BaSr3Ag4Se6 (Cm)
functional: HISS+SOC
remark: doubtful: it includes the strain energy of another functional's geometry
enthalpy of mixing ΔH_mix from the C2/m end members Ba2Ag2Se3 and Sr2Ag2Se3: -7.985 meV per atom